Calculated properties

- amorphous Al2O3 surface bearing 7.2 OH groups per nm², reaction C4H7O2* + H2 → nPrCOOH + H* at a full inhibitor layer of butanoic acid (bound by nPrCOOH + OH* → C4H7O2* + H2O; 4.5 per nm²), cell footprint 1.11 nm², gas pressure set to 10 Pa: transition-state theory on rev-vdW-DF2//r2SCAN+rVV10 (remark: r2SCAN+rVV10 missed its lab check on layers' densities and losses; one patch of a glass that a learned potential made; the reference surface relaxed to a lower form; the slab has a lower form) Arrhenius activation energy of desorption of the gaseous product (250 °C) 0.66 eV, log10 of the rate constant of desorption of the gaseous product in s⁻¹ (250 °C) 10.9
- clean Ru(0001) surface, reaction C3H7O* + H2O → iPrOH + OH* at a full inhibitor layer of isopropanol (bound by iPrOH → C3H7O* + ½ H2; 3.8 per nm²), cell footprint 1.57 nm², gas pressure set to 10 Pa: transition-state theory on rev-vdW-DF2//r2SCAN+rVV10 (remark: r2SCAN+rVV10 missed its lab check on layers' densities and losses; a structure isn't fully relaxed) Arrhenius activation energy of desorption of the gaseous product (250 °C) 0.56 eV, log10 of the rate constant of desorption of the gaseous product in s⁻¹ (250 °C) 12.4
- amorphous HfO2 surface bearing 6.7 OH groups per nm², reaction [C6H6N]* + Hf(NO3)4 → NO3* + [C6H6N]Hf(NO3)3 at a full inhibitor layer of aniline (bound by aniline + OH* → C6H6N* + H2O; 4.2 per nm²), cell footprint 1.19 nm², gas pressure set to 10 Pa: transition-state theory on rev-vdW-DF2//r2SCAN+rVV10 (remark: not checked against measurements; one patch of a glass that a learned potential made; with estimated vibrations) Arrhenius activation energy of desorption of the gaseous product (250 °C) 1.38 eV, log10 of the rate constant of desorption of the gaseous product in s⁻¹ (250 °C) 8.0
- clean (100) surface of TiN, reaction Mo(cht)(CO)3 → Mo(cht)(CO)2* + CO* (and then CO leaves to the gas; Mo(cht)(CO)3 = tricarbonyl(cycloheptatriene)molybdenum) at a full inhibitor layer of bis(dimethylamino)dimethylsilane (bound by SiMe2(NMe2)2 → SiC4H12N* + C2H6N*; 1.1 per nm²), less one molecule per cell,, cell footprint 1.78 nm², gas pressure set to 10 Pa: transition-state theory on r2SCAN+rVV10 (remark: not checked against measurements; with estimated vibrations) Arrhenius activation energy of desorption of the gaseous product (250 °C) 0.98 eV, log10 of the prefactor of desorption of the gaseous product in s⁻¹ (250 °C) 15.8, log10 of the rate constant of desorption of the gaseous product in s⁻¹ (250 °C) 6.3
- hydroxylated monoclinic ZrO2(-111), with 4.5 bridging OH per nm², carrying the product of O-H* + MoCp2H2 → O-MoH2(C5H5)* + CpH, reaction MoH2(C5H5)* + H2 → MoH3* + CpH, cell footprint 1.33 nm², gas pressure set to 10 Pa: transition-state theory on HSE06-D3(BJ)//r2SCAN+rVV10 (remark: not checked against measurements; its electronic state is in doubt) Arrhenius activation energy of desorption of the gaseous product (250 °C) 1.45 eV, log10 of the rate constant of desorption of the gaseous product in s⁻¹ (250 °C) 4.1
- amorphous Si3N4 film surface with NH2 and NH site densities of 4.3 and 4.3 nm⁻², respectively, reaction [C2H5S2]* + Ru(tmm)(CO)3 → [C2H5S2]Ru(tmm)(CO)2* + CO (Ru(tmm)(CO)3 = tricarbonyl(trimethylenemethane)ruthenium) at a full inhibitor layer of 1,2-ethanedithiol (bound by ethanedithiol + NH2* → C2H5S2* + NH3; 3.4 per nm²), cell footprint 1.16 nm², gas pressure set to 10 Pa: transition-state theory on optB88-vdW//r2SCAN+rVV10 (remark: not checked against measurements; its edge-sharing tetrahedra may be unusually reactive; one patch of a glass that a learned potential made; the reference layer relaxed to a lower form; the slab has a lower form; with estimated vibrations) Arrhenius activation energy of desorption of the gaseous product (250 °C) 0.19 eV, log10 of the rate constant of desorption of the gaseous product in s⁻¹ (250 °C) 12.4
- product state of Ru(chd)(CO)3 → Ru(chd)(CO)2* + CO on amorphous Ta2O5 with 4.7 OH per nm², reaction Ru(chd)(CO)2* + H2 → Ru(chd)(CO)2(H2) (which leaves the surface), cell footprint 1.27 nm², gas pressure set to 10 Pa: transition-state theory on ωB97M-V//r2SCAN+rVV10 (remark: not checked against measurements; one patch of a glass that a learned potential made; the precursor's own reaction is doubtful; the slab has a lower form) Arrhenius activation energy of desorption of the gaseous product (250 °C) 0.89 eV, log10 of the rate constant of desorption of the gaseous product in s⁻¹ (250 °C) 9.3
- Si(100)-(2×1), with one H on each dimer atom, carrying the product of Si-H* + Mo(NMe2)4 → Si-Mo(NMe2)3* + HNMe2, reaction Mo(NMe2)3* + H2 → MoH(NMe2)2* + HNMe2, 1.18 nm² cell, gas at 10 Pa: transition-state theory on r2SCAN+rVV10 (remark: not checked against measurements; the precursor's own reaction is doubtful) Arrhenius activation energy of desorption of the gaseous product (250 °C) 0.49 eV, log10 of the prefactor of desorption of the gaseous product in s⁻¹ (250 °C) 17.2, log10 of the rate constant of desorption of the gaseous product in s⁻¹ (250 °C) 12.5
- α-cristobalite SiO2(101) with 4.9 single silanols per nm², reaction O-H* + Hf(MeCp)2Me(OMe) → O-Hf(MeCp)2Me* + MeOH (Hf(MeCp)2Me(OMe) = methoxo(methyl)bis(methylcyclopentadienyl)hafnium), 1.63 nm² cell, gas at 10 Pa: transition-state theory on r2SCAN+rVV10 (remark: not checked against measurements) Arrhenius activation energy of desorption of the gaseous product (250 °C) 0.63 eV, log10 of the prefactor of desorption of the gaseous product in s⁻¹ (250 °C) 16.2, log10 of the rate constant of desorption of the gaseous product in s⁻¹ (250 °C) 10.1
- clean W(110) surface, reaction C8H17S* + H2O → OctSH + OH* at a full inhibitor layer of 1-octanethiol (bound by OctSH → C8H17S* + ½ H2; 6.1 per nm²), cell footprint 1.48 nm², gas pressure set to 10 Pa: transition-state theory on optB88-vdW//r2SCAN+rVV10 (remark: r2SCAN+rVV10 missed its lab check on layers' densities and losses) Arrhenius activation energy of desorption of the gaseous product (250 °C) 1.76 eV, log10 of the rate constant of desorption of the gaseous product in s⁻¹ (250 °C) 3.7
- hydroxylated rutile SnO2 (110) slab with 4.7 terminal OH/nm² and 4.7 bridging OH/nm², reaction O-H* + MoCl5 → O-MoCl4* + HCl, cell footprint 1.29 nm², gas pressure set to 10 Pa: transition-state theory on HSE06-D3(BJ)//r2SCAN+rVV10 (remark: not checked against measurements; other bonds change too; sensitive to the slab's thickness) Arrhenius activation energy of desorption of the gaseous product (250 °C) 0.25 eV, log10 of the rate constant of desorption of the gaseous product in s⁻¹ (250 °C) 12.2
- Cu2O(100) with 5.6 bridging OH per nm² (a model of copper's native oxide), carrying the product of O-H* + MoF6 → O-MoF5* + HF, reaction MoF5* + H2 → MoHF4* + HF, cell footprint 1.43 nm², gas pressure set to 10 Pa: transition-state theory on HSE06-D3(BJ)//r2SCAN+rVV10 (remark: not checked against measurements; its electronic state is in doubt; other bonds change too; the precursor's own reaction is doubtful) Arrhenius activation energy of desorption of the gaseous product (250 °C) 0.44 eV, log10 of the rate constant of desorption of the gaseous product in s⁻¹ (250 °C) 11.3
- bare NiSi(010) slab cut from the Pnma cell with b as its shortest edge, reaction [C4H9S]* + MoCl5 → Cl* + [C4H9S]MoCl4 at a full inhibitor layer of butanethiol (bound by BuSH → C4H9S* + H*; 4.4 per nm²), cell footprint 1.13 nm², gas pressure set to 10 Pa: transition-state theory on r2SCAN+rVV10 (remark: not checked against measurements; each molecule is taken to wait as the bound ion; other bonds change too; the slab has a lower form; with estimated vibrations) Arrhenius activation energy of desorption of the gaseous product (400 °C) 1.49 eV, log10 of the prefactor of desorption of the gaseous product in s⁻¹ (400 °C) 19.3, log10 of the rate constant of desorption of the gaseous product in s⁻¹ (400 °C) 8.2
- a-MoO3 surface (4.1 OH nm⁻²) representing the native oxide of molybdenum, reaction Ru(tmm)(CO)3 → Ru(tmm)(CO)2* + CO (Ru(tmm)(CO)3 = tricarbonyl(trimethylenemethane)ruthenium) at a full inhibitor layer of aniline (bound by aniline + OH* → C6H6N* + H2O; 2.7 per nm²), less one molecule per cell,, cell footprint 1.46 nm², gas pressure set to 10 Pa: transition-state theory on r2SCAN+rVV10 (remark: not checked against measurements; a structure isn't fully relaxed; one patch of a glass that a learned potential made; with estimated vibrations) Arrhenius activation energy of desorption of the gaseous product (250 °C) 0.15 eV, log10 of the prefactor of desorption of the gaseous product in s⁻¹ (250 °C) 14.2, log10 of the rate constant of desorption of the gaseous product in s⁻¹ (250 °C) 12.7
- AlN(0001), with NH2 on three in four of the top Al atoms and NH3 on the rest, carrying the product of N-H* + Ru(dmpd)2 → N-Ru(dmpd)* + Hdmpd, reaction Ru(dmpd)* + H2 → RuH* + Hdmpd, cell footprint 1.00 nm², gas pressure set to 10 Pa: transition-state theory on HSE06-D3(BJ)//r2SCAN+rVV10 (remark: not checked against measurements; a structure isn't fully relaxed; the polar slab has an unscreened field; the precursor's own reaction is doubtful; the reference surface relaxed to a lower form) Arrhenius activation energy of desorption of the gaseous product (250 °C) 2.27 eV, log10 of the rate constant of desorption of the gaseous product in s⁻¹ (250 °C) -2.5
- native cobalt oxide, modelled as wurtzite CoO(0001) with 5.7 bridging OH/nm², reaction Ru(tmm)(CO)3 → Ru(tmm)(CO)2* + CO (Ru(tmm)(CO)3 = tricarbonyl(trimethylenemethane)ruthenium) at a full inhibitor layer of butylphosphonic acid (bound by BuPO3H2 → PC4H10O3* + H*; 2.8 per nm²), less one molecule per cell,, cell footprint 1.40 nm², gas pressure set to 10 Pa: transition-state theory on r2SCAN+rVV10 (remark: not checked against measurements; a product has no bond to the surface, and might desorb; the separated products may be too high; with estimated vibrations) Arrhenius activation energy of desorption of the gaseous product (250 °C) 0.49 eV, log10 of the prefactor of desorption of the gaseous product in s⁻¹ (250 °C) 15.7, log10 of the rate constant of desorption of the gaseous product in s⁻¹ (250 °C) 11.0
- clean Co(0001) surface, reaction C6H9* + H2O → hexyne + OH* at a full inhibitor layer of 3-hexyne (bound by hexyne → C6H9* + ½ H2; 3.4 per nm²), cell footprint 1.47 nm², gas pressure set to 10 Pa: transition-state theory on optB88-vdW//r2SCAN+rVV10 (remark: r2SCAN+rVV10 missed its lab check on layers' densities and losses) Arrhenius activation energy of desorption of the gaseous product (250 °C) 1.23 eV, log10 of the rate constant of desorption of the gaseous product in s⁻¹ (250 °C) 8.8
- Si0.5Ge0.5(100)-(2×1):H (1 H per dimer atom), reaction Ge-H* + MoOCl4 → Ge-MoOCl3* + HCl, cell footprint 1.22 nm², gas pressure set to 10 Pa: transition-state theory on HSE06-D3(BJ)//r2SCAN+rVV10 (remark: not checked against measurements; its electronic state is in doubt; one random arrangement of the alloy; with estimated vibrations) Arrhenius activation energy of desorption of the gaseous product (250 °C) 0.15 eV, log10 of the rate constant of desorption of the gaseous product in s⁻¹ (250 °C) 12.5
- (0001)-oriented 4H-SiC whose topmost Si atoms each carry one chemisorbed H, reaction Si-H* + Hf(NEtMe)4 → Si-Hf(NEtMe)3* + HNEtMe (Hf(NEtMe)4 = tetrakis(ethylmethylamido)hafnium), cell footprint 1.56 nm², gas pressure set to 10 Pa: transition-state theory on rev-vdW-DF2//r2SCAN+rVV10 (remark: not checked against measurements; on the hexagonally stacked one of this polytype's two terraces) Arrhenius activation energy of desorption of the gaseous product (250 °C) 0.34 eV, log10 of the rate constant of desorption of the gaseous product in s⁻¹ (250 °C) 12.7
- bare Cu(111), reaction C6H5S* + H2 → PhSH + H* at a full inhibitor layer of benzenethiol (bound by PhSH → C6H5S* + ½ H2; 5.4 per nm²), 1.48 nm² cell, gas at 10 Pa: transition-state theory on optB88-vdW//r2SCAN+rVV10 (remark: r2SCAN+rVV10 missed its lab check on layers' densities and losses; may be too slow, as its settled product isn't used) Arrhenius activation energy of desorption of the gaseous product (250 °C) 0.84 eV, log10 of the rate constant of desorption of the gaseous product in s⁻¹ (250 °C) 9.3
- model Ru native oxide: disordered RuO2 overlayer on Ru(0001), 3.8 OH per nm², reaction C4H9S* → C4H8 + S* + H* at a full inhibitor layer of butanethiol (bound by BuSH + OH* → C4H9S* + H2O; 3.8 per nm²), cell footprint 1.57 nm²: transition-state theory on r2SCAN+rVV10 (remark: this method missed its lab check on layers' densities and losses; one patch of a glass that a learned potential made) Arrhenius activation energy of desorption of the gaseous product (250 °C) 0.55 eV, log10 of the prefactor of desorption of the gaseous product in s⁻¹ (250 °C) 16.8, log10 of the rate constant of desorption of the gaseous product in s⁻¹ (250 °C) 11.4
- bare Mo(110), reaction [C4H9S]* + Si(NCO)4 → NCO* + [C4H9S]Si(NCO)3 at a full inhibitor layer of butanethiol (bound by BuSH → C4H9S* + ½ H2; 5.9 per nm²), 1.54 nm² cell, gas at 10 Pa: transition-state theory on optB88-vdW//r2SCAN+rVV10 (remark: not checked against measurements; with estimated vibrations) Arrhenius activation energy of desorption of the gaseous product (250 °C) 1.25 eV, log10 of the rate constant of desorption of the gaseous product in s⁻¹ (250 °C) 12.7
- θ-TaN(0001), with a full layer of NH in the places of the next N, reaction N-H* + SiMe3(NMe2) → N-SiMe3* + HNMe2 (SiMe3(NMe2) = (dimethylamino)trimethylsilane), cell footprint 0.89 nm², gas pressure set to 10 Pa: transition-state theory on r2SCAN+rVV10 (remark: not checked against measurements; a structure isn't fully relaxed) Arrhenius activation energy of desorption of the gaseous product (250 °C) 0.35 eV, log10 of the prefactor of desorption of the gaseous product in s⁻¹ (250 °C) 15.9, log10 of the rate constant of desorption of the gaseous product in s⁻¹ (250 °C) 12.5
- amorphous WO3, OH coverage 4.1 nm⁻² (native WOx model), reaction C4H10O3P* + H2 → BuPO3H2 + H* at a full inhibitor layer of butylphosphonic acid (bound by BuPO3H2 + OH* → PC4H10O3* + H2O; 1.4 per nm²), cell footprint 1.46 nm², gas pressure set to 10 Pa: transition-state theory on optB88-vdW//r2SCAN+rVV10 (remark: r2SCAN+rVV10 missed its lab check on layers' densities and losses; one patch of a glass that a learned potential made; other bonds change too) Arrhenius activation energy of desorption of the gaseous product (250 °C) 1.16 eV, log10 of the rate constant of desorption of the gaseous product in s⁻¹ (250 °C) 9.4
- amorphous InGaZnO4 surface bearing 6.9 OH groups per nm², reaction Ru(dmbd)(CO)3 → Ru(dmbd)(CO)2* + CO (Ru(dmbd)(CO)3 = tricarbonyl(2,3-dimethylbutadiene)ruthenium), cell footprint 1.16 nm², gas pressure set to 10 Pa: transition-state theory on optB88-vdW//r2SCAN+rVV10 (remark: not checked against measurements; one patch of a glass that a learned potential made; the slab has a lower form) Arrhenius activation energy of desorption of the gaseous product (250 °C) 0.27 eV, log10 of the rate constant of desorption of the gaseous product in s⁻¹ (250 °C) 12.2
- clean Pt(111) surface, reaction [C4H9O3P]H* + Hf(NMe2)4 → [C4H9O3P]Hf(NMe2)3* + HNMe2 (Hf(NMe2)4 = tetrakis(dimethylamido)hafnium) at a full inhibitor layer of butylphosphonic acid (bound by BuPO3H2 → PC4H10O3* + ½ H2; 4.8 per nm²), less one molecule per cell,, cell footprint 1.67 nm², gas pressure set to 10 Pa: transition-state theory on rev-vdW-DF2//r2SCAN+rVV10 (remark: not checked against measurements; an upper limit; the reference layer relaxed to a lower form; with estimated vibrations) Arrhenius activation energy of desorption of the gaseous product (250 °C) 1.05 eV, log10 of the rate constant of desorption of the gaseous product in s⁻¹ (250 °C) 7.3, log10 of the reaction probability per collision (250 °C) 0.0